Crystal & Symmetry & System & Method & Remark & Isotropic hyperfine constant a(²⁹Si) [MHz] & Anisotropic part b of the silicon-29 hyperfine interaction (where A∥ = a + 2b) [MHz] \\
\hline
alpha-quartz SiO$_{2}$ & P3$_{2}$21 & vacancy-As pair ($\mathrm{V_{Si}}$–$\mathrm{As_{Si}}$), charge 0, spin 1/2, about C1 symmetry, nucleus: Si with 4 O at 1.60 to 1.62 Å, 3.6 Å from the atom with the most spin & PBEsol on HSE06 geometries & the isotropic part lacks core polarization & -0.09 & -0.29 \\